First-principles data

r²SCAN+rVV10 gives SrIn2Se4 (Fddd) a conduction-band effective mass of 0.23 m0. r²SCAN+rVV10 predicts that C10H6O4 (P21/c) has a conduction-band effective mass of 3.20 m0. r²SCAN+rVV10 predicts that Cs4PmAc3S8 (R-3m) has a conduction-band effective mass of 0.61 m0. r2SCAN meta-GGA predicts that Li2PaCl6 (P42/mnm) has a conduction-band effective mass of 16.00 m0. r2SCAN meta-GGA gives TiGeO4 (Cmmm) a conduction-band effective mass of 0.70 m0. r2SCAN meta-GGA predicts that BaB5O7F3 (Cmc21) has a conduction-band effective mass of 0.65 m0. r²SCAN+rVV10 predicts that Ba2PdUS6 (C2/m) has a conduction-band effective mass of 4.40 m0. r²SCAN+rVV10 predicts that Rb4SrU3S12 (Im-3m) has a conduction-band effective mass of 5.10 m0. r²SCAN+rVV10 predicts that C12H14N2O4S (Pc) has a conduction-band effective mass of 9.50 m0. r²SCAN+rVV10 predicts that FrBr2 (I4/mmm) has a conduction-band effective mass of 1.50 m0. r2SCAN meta-GGA predicts that Li4CeO4 (Cmcm) has a conduction-band effective mass of 23.00 m0. r²SCAN+U predicts that Bi2MgMnO6 (R3) has a conduction-band effective mass of 0.98 m0.